With r2SCAN, we obtain for La2MnTiS6 in P21/c an average Bader volume per La atom of 20.4 Å3, an average Bader volume per Mn atom of 11.0 Å3, an average Bader volume per Ti atom of 9.0 Å3 and an average Bader volume per S atom of 25.8 Å3.

Calculations on AuCu3-type GdSn3 with r2SCAN yield an average Bader volume per Gd atom of 19.2 Å3 and an average Bader volume per Sn atom of 28.3 Å3.

With r2SCAN+rVV10, we obtain for Sr3GaAs3 in Cmce an average Bader volume per Sr atom of 20.6 Å3, an average Bader volume per Ga atom of 15.4 Å3 and an average Bader volume per As atom of 40.5 Å3.

Calculations on NaCd2AlO4 in I-42m with r2SCAN yield an average Bader volume per Na atom of 8.8 Å3, an average Bader volume per Cd atom of 17.5 Å3, an average Bader volume per Al atom of 3.6 Å3 and an average Bader volume per O atom of 16.3 Å3.